Calculated properties

Formula & Space group & System & Theory & Remark & Result \\
\hline
intermetallic TaNi & P4/nmm & - & PBEsol & - & elastic stiffness coefficient c33 343.4 GPa; elastic stiffness coefficient c44 110.6 GPa; Hill-averaged Poisson ratio 0.332; polycrystalline longitudinal sound velocity 4.953 km/s; transverse elastic wave velocity in the polycrystal 2.484 km/s; elastic Debye temperature θD 343.6 K \\
Ti2CrN3 & P-3m1 & neutral Cr vacancy, 48-atom cell & HSE06 & - & cell spin magnetic moment 15.14 μB; largest atomic spin magnetic moment 2.514 μB \\
tantalum nitride (Ta4N5) & I4/m & - & MS1 & doubtful: it includes the strain energy of another functional's geometry & formation energy from the elements -1.01 eV per atom \\
RaBiO2I(100) surface & Cmcm & 9.2 Å film & PBEsol & - & CBM depth below vacuum 3.62 eV \\
KLa2TaO6 & C2/m & Cl substituting for O (site 1 of 4), 1 in 24 & SevenNet-0 (machine-learned potential) & - & substitution energy 3.21 eV \\
Ba2NH & R3m & C substituting for N, 1 in 7 & MACE-MPA-0 (machine-learned potential) & - & substitution energy 3.15 eV \\
magnesium beryllium sulfide (MgBe2S3) & Cc & (010) face, 5.5 Å film & PET-OMat-S (machine-learned potential) & - & surface energy 0.57 J m⁻² \\
intermetallic Mg2YAg(110) surface & F-43m & 5.0 Å film & HSE06 & doubtful: it includes the strain energy of another functional's geometry & surface energy 0.90 J m⁻² \\
HCuTlSeO5 & P21/m & tin substituting for thallium, 1 in 4 & r2SCAN+rVV10 & not the ground state & cell spin magnetic moment 3 μB; largest atomic spin magnetic moment 0.639 μB \\
Ta8Au & I4/mmm & (001) surface, 5.1 Å film & HISS & - & theoretical energy band gap 0.00 eV \\
intermetallic RhSn4(101) surface & P4/nbm & 8.5 Å film & HSE12 & - & electronic density of states near the Fermi level (within about 0.2 eV) 0.303 states/eV per atom \\
titanium zirconium carbide (Ti4Zr2C5) & C2/m & sodium substituting for zirconium, 1 in 6 & r²SCAN & - & electronic density of states near the Fermi level (within about 0.4 eV) 0.366 states/eV per atom \\
platinum palladium telluride (Pt5PdTe12) & C2/m & neutral missing platinum atom (site 2 of 3), 36-atom cell, from the pure elements & PET-MAD-S 1.6 (machine-learned potential) & doubtful: it includes the strain energy of another functional's geometry & defect formation energy 2.47 eV \\
titanium nickel phosphide (Ti4Ni2P3) & Amm2 & (010) face, 5.4 Å film & HSE06 & - & electronic density of states near the Fermi level (within about 0.2 eV) 0.649 states/eV per atom \\
LaPdAg2In4 & R-3m & (10-10) surface, 4.0 Å film & r2SCAN+SOC & - & electronic density of states near the Fermi level (within about 0.2 eV) 0.789 states/eV per atom \\
V2Rh3 & Immm & (010) surface, 3.6 Å film & HISS & doubtful: it includes the strain energy of another functional's geometry & surface energy 2.24 J m⁻² \\
PtTa2S4Se2 & C2/m & ultrathin sheet, 2 layers & rVV10 & - & electronic density of states near the Fermi level (within about 0.2 eV) 0.173 states/eV per atom \\
indium copper gallium oxide (InCuGa2O4) & P-1 & bromine substituting for oxygen (site 2 of 4), 1 in 16 & r2SCAN+rVV10 & - & electronic density of states near the Fermi level (within about 0.4 eV) 0.106 states/eV per atom \\
Cu3AsS4 & P-43m & tungsten substituting for arsenic, 1 in 4 & r²SCAN & - & substitution energy -1.28 eV \\
Ca2ZnGa4Al3 & P-4m2 & neutral Ga interstitial, 30-atom cell, from the pure elements & r2SCAN+D3(BJ)-ATM & doubtful: it includes the strain energy of another functional's geometry & defect formation energy 2.29 eV \\
lanthanum zinc tin germanide (La2Zn4SnGe3) & C222 & indium substituting for germanium (4-fold site), 1 in 9 & optB88-vdW & doubtful: it includes the strain energy of another functional's geometry & substitution energy 0.05 eV \\
cesium rhodium nickel sulfide (Cs2Rh2NiS4) & - & (110)-oriented film, about 8 Å thick (on the ordered crystal's own axes), with Se for the outermost S & HSE06 & - & theoretical energy band gap 0.00 eV \\
silver telluride (Ag2Te3) & Immm & (001) face, 9.9 Å film & PBEsol & - & surface energy 0.18 J m⁻² \\
magnesium zinc sulfide (Mg2Zn3S5) & Imm2 & neutral native sulfur interstitial, 30-atom cell, from the pure elements & PBEsol & - & defect formation energy 1.44 eV \\